## trigonal Tl2SrTe2 (P-3m1)
HSE06 with spin-orbit coupling where it matters, averaged at 300 K, over all directions results
avg. m_h* at the HSE06 level: 0.35 m₀

## GeSiAs2 (P3m1)
HSE06 with spin-orbit coupling where it matters, averaged at 300 K, over all directions results
avg. m_h* at the HSE06 level: 0.24 m₀

## NaSbSe2 (P3112), carriers: both
HSE06 with spin-orbit coupling where it matters, averaged at 300 K, over all directions results
avg. m_h* at the HSE06 level: 1.59 m₀

## tetragonal GeSeS (P42mc), carriers: holes
HSE06 with spin-orbit coupling where it matters, averaged at 300 K, over all directions results
avg. m_h* at the HSE06 level: 0.78 m₀

## rhombohedral ZnInPTe (R3m), carriers: both
HSE06 with spin-orbit coupling where it matters, averaged at 300 K results
avg. m_h* at the HSE06 level: 0.36 m₀

## Ba2MgCd3As4 (P-4m2), carriers: both
HSE06 with spin-orbit coupling where it matters, averaged at 300 K, over all directions results
avg. m_h* at the HSE06 level: 0.23 m₀

## monoclinic PbAuF5 (C2/c)
HSE06 with spin-orbit coupling where it matters, averaged at 300 K results
avg. m_h* at the HSE06 level: 2.08 m₀

## cubic KAu (Fm-3m)
HSE06 with spin-orbit coupling where it matters, averaged at 300 K results
avg. m_h* at the HSE06 level: 2.01 m₀

## hexagonal Tl2S3 (P63mc), carriers: both
HSE06 with spin-orbit coupling where it matters, averaged at 300 K, over all directions results
avg. m_h* at the HSE06 level: 0.88 m₀

## monoclinic Ge2SiAs3 (C2/m), carriers: holes
HSE06 with spin-orbit coupling where it matters, averaged at 300 K, over all directions results
avg. m_h* at the HSE06 level: 0.48 m₀

## AgMg2InTe4 (I-42m)
HSE06 with spin-orbit coupling where it matters, averaged at 300 K, over all directions results
avg. m_h* at the HSE06 level: 0.69 m₀

## TiSe2S (P21/m), carriers: both
HSE06 with spin-orbit coupling where it matters, averaged at 300 K, over all directions results
avg. m_h* at the HSE06 level: 0.89 m₀

## triclinic AsTeSe2 (P1)
HSE06 with spin-orbit coupling where it matters, averaged at 300 K, over all directions results
avg. m_h* at the HSE06 level: 0.63 m₀

## orthorhombic Zn5Ga5SbAs4S5 (Pmm2), carriers: holes
HSE06 with spin-orbit coupling where it matters, averaged at 300 K, over all directions results
avg. m_h* at the HSE06 level: 0.23 m₀

## cubic InI (Fm-3m)
HSE06 with spin-orbit coupling where it matters, averaged at 300 K results
avg. m_h* at the HSE06 level: 0.24 m₀

## rhombohedral Li6Ca2SnS6 (R-3)
HSE06 with spin-orbit coupling where it matters, averaged at 300 K, over all directions results
avg. m_h* at the HSE06 level: 3.03 m₀

## orthorhombic Sr3AgHClF3 (Imm2)
HSE06 with spin-orbit coupling where it matters, averaged at 300 K, over all directions results
avg. m_h* at the HSE06 level: 0.60 m₀

## cubic Pb2Dy2O7 (Fd-3m)
HSE06 with spin-orbit coupling where it matters, averaged at 300 K results
remark: without spin-orbit coupling
avg. m_h* at the HSE06 level: 2.22 m₀

## trigonal MgCd2As2 (P-3m1), carriers: holes
HSE06 with spin-orbit coupling where it matters, averaged at 300 K results
avg. m_h* at the HSE06 level: 0.64 m₀

## germanane (GeH) (P-3m1)
HSE06 with spin-orbit coupling where it matters, averaged at 300 K results
avg. m_h* at the HSE06 level: 0.25 m₀

## orthorhombic InS (Pnnm), carriers: holes
HSE06 with spin-orbit coupling where it matters, averaged at 300 K, over all directions results
avg. m_h* at the HSE06 level: 0.49 m₀

## orthorhombic LiZnInAsP (Pmm2)
HSE06 with spin-orbit coupling where it matters, averaged at 300 K results
avg. m_h* at the HSE06 level: 0.30 m₀

## monoclinic IrSiSe (P21/c), carriers: holes
HSE06 with spin-orbit coupling where it matters, averaged at 300 K, over all directions results
avg. m_h* at the HSE06 level: 0.50 m₀

## Sr4Sb2Se (I-42d), carriers: both
HSE06 with spin-orbit coupling where it matters, averaged at 300 K results
avg. m_h* at the HSE06 level: 0.42 m₀